Computed values

Ru(0001) slab with an ordered (2×2) overlayer of O adatoms in threefold hcp positions (¼ monolayer), C atom (bonded to 3 H and C; 5.5 Å above the adsorbate-free surface's top heavy atom; one of 3 alike) of intact adsorbed Si(OEt)4, 0.99 nm⁻² coverage by PBEsol ΔSCF on r2SCAN+rVV10 geometries (remark: its lab check passed, but had no case like this; the hole is probably overscreened in this small cell; a charge-transfer final state, so the main line may lie higher) → BE(C 1s) relative to the Fermi edge with single-line experimental calibration 286.23 eV
amorphous Al2O3 bearing 7.2 OH groups per square nanometer, C atom (bonded to 3 H and O) of intact adsorbed SiMe3(OMe), 0.90 nm⁻² coverage by PBEsol ΔSCF on r2SCAN+rVV10 geometries (remark: its lab check passed, but had no case like this; one small patch, and a learned potential made the glass; the surface is metastable, as it has a lower form) → C 1s XPS binding energy referred to the vacuum level of the surface before adsorption and calibrated to a single measured peak 292.02 eV
gaseous iodoethane (EtI), C atom (bonded to 2 H, C and I), isolated, in vacuum by HSE06 ΔSCF on r2SCAN+rVV10 geometries → C 1s core ionization energy (vacuum-level reference, calibrated using one measured peak) 291.66 eV, XPS chemical shift of C 1s vs. C bonded to 4 H in CH4(g) 0.82 eV
bare W(110) slab, C atom (in C2H6N; bonded to 3 H and N; one of 2 alike) of the adsorbed product of the step SiMe3* → SiMe2* + Me* (earlier: SiMe3(NMe2) dissociates at its bond to NMe2), 0.88 nm⁻² coverage by r2SCAN ΔSCF on r2SCAN+rVV10 geometries (remark: its lab check passed, but had no case like this; the product may have lower forms) → BE(C 1s) relative to the Fermi edge with single-line experimental calibration 285.35 eV
hydroxylated monoclinic ZrO2(-111), with 4.5 bridging OH per nm², C atom (in C2F3O2; bonded to 2 O and C) of reacted CF3COOH (split into C2F3O2 (on Zr) and H (on O)), coverage 0.75 per nm² by PBEsol ΔSCF on r2SCAN+rVV10 geometries (remark: its lab check passed, but had no case like this; other products may be lower; less sure, as electrons probably drifted into a level that the hole pulls down) → C 1s XPS binding energy referred to the vacuum level of the surface before adsorption and calibrated to a single measured peak 293.78 eV
SiO2(0001) (α-quartz, 9.7 geminal silanols/nm²), C atom (in C12H33HfN4; bonded to 2 H, N and C; C-N 1.48 Å, C-C 1.51 Å) of reacted Hf(NEtMe)4 (turned into C12H33HfN4 (with H from the slab, on O)), 0.70 nm⁻² coverage by HSE06 ΔSCF on r2SCAN+rVV10 geometries (remark: its lab check passed, but had no case like this; other products may be lower) → C 1s XPS binding energy referred to the vacuum level of the surface before adsorption and calibrated to a single measured peak 291.60 eV
bare Ir(111) slab, C atom (in C2H6N; bonded to 3 H and N; one of 2 alike) of reacted Sn(NMe2)4 (split into C6H18N3Sn (on Ir) and C2H6N (on Ir)), 0.98 nm⁻² coverage by PBEsol ΔSCF on r2SCAN+rVV10 geometries (remark: its lab check passed, but had no case like this; other products may be lower) → BE(C 1s) relative to the Fermi edge with single-line experimental calibration 284.98 eV
Si(100)-(2×1), with one Cl on each dimer atom, C atom (in C6H10; bonded to 2 H and 2 C; one of 2 alike) of reacted 3-hexyne (turned into C6H10Cl (with Cl from the slab, on Si)), coverage 0.85 per nm² by r2SCAN ΔSCF on r2SCAN+rVV10 geometries (remark: other products may be lower) → C 1s XPS binding energy referred to the vacuum level of the surface before adsorption and calibrated to a single measured peak 290.06 eV